* Hf3ZrGe4Sb4 (space group I4mm, No. 107), under an applied pressure of 4 GPa: LDA average DOS within approximately ±0.4 eV of the Fermi level 0.317 states/eV per atom
* GeSi4C4Sn (space group I-4, No. 82): PET-OMat-S+D3(BJ) (machine-learned potential) minimum optical phonon frequency ω_min at the Γ point (imaginary modes negative) 172.6 1/cm, Tr(κL)/3 at 300 K 74.58 W/m-K, κ_lat ⊥ c at 300 K 76.75 W/m-K, κL,c(300 K) 70.24 W/m-K, directionally averaged lattice thermal conductivity at 300 K without isotope scattering 84.68 W/m-K